r2SCAN gives the recoil ejection of Ga from the surface of rearranged amorphous InGaZnO4 with OH (1.16 nm² slab at 0 K, Ga launched along the outward normal from 1.74 Å below the top atom, 4 bonds to substrate O) (remark: a learned potential made the glass) a mean length of its Ga-O bonds to the surface (before the kick) of 1.88 Å, a Bader charge of the kicked Ga (before the kick) of 1.84 e and a mean Bader charge of the O bonded to it (before the kick) of -1.27 e.